Calculated properties

Q: What does G0W0@ωB97X-D3(BJ)//ωB97X-D3(BJ) give for gaseous Pt(cod) (name: (1,5-cyclooctadiene)platinum) (remark: not checked against measurements)?
A: The ionization energy of occupied level 13, counted from the highest, degenerate levels grouped is 13.9 eV, the ionization energy of occupied level 14, counted from the highest, degenerate levels grouped is 14.0 eV, the ionization energy of occupied level 15, counted from the highest, degenerate levels grouped is 14.6 eV, the ionization energy of occupied level 16, counted from the highest, degenerate levels grouped is 15.5 eV, the ionization energy of occupied level 17, counted from the highest, degenerate levels grouped is 16.5 eV and the ionization energy of occupied level 18, counted from the highest, degenerate levels grouped is 17.0 eV.

Q: What does G0W0@ωB97X-D3(BJ)//ωB97X-D3(BJ) give for gaseous Ga(EtCp)Me (name: (ethylcyclopentadienyl)(methyl)gallium) (remark: not checked against measurements)?
A: The ionization energy of occupied level 13, counted from the highest, degenerate levels grouped is 14.8 eV, the ionization energy of occupied level 14, counted from the highest, degenerate levels grouped is 15.4 eV, the ionization energy of occupied level 15, counted from the highest, degenerate levels grouped is 16.6 eV, the ionization energy of occupied level 16, counted from the highest, degenerate levels grouped is 17.6 eV, the ionization energy of occupied level 17, counted from the highest, degenerate levels grouped is 17.8 eV and the ionization energy of occupied level 18, counted from the highest, degenerate levels grouped is 20.3 eV.